Computed values

Crystal	Method	Remark	Ge-As distance to the leaving ligand in the reactant [Å]	Total Wiberg-Mayer bond order to the leaving ligand	Bader charge on the leaving ligand in the reactant [e]	Electronic dissociation energy to unrelaxed fragments [kJ/mol]
gas-phase reaction GeF4(AsH3) → GeF4 + AsH3	PBE0-D3(BJ)	a ligand is only loosely held	3.521	0.07	0.05	15